Within DFT-LDA, ordered Al0.5Ga0.5 (Cm, #8) (remark: doubtful: the cell and its end members may not have kept one structure) is found to have an energy of mixing from Ga and Al in the R-3m structure of -24.63 meV/atom. Within r2SCAN+SOC, the Al-Ga compound AlGa11 (Cm, #8) (remark: doubtful: the cell and its end members may not have kept one structure) is found to have an energy of mixing from Ga and Al in the R-3m structure of -2.836 meV/atom.